## gaseous SOF3, name: trifluorooxosulfur
CCSD(T)//ωB97X-D3(BJ) results
adiabatic electron affinity: 4.34 eV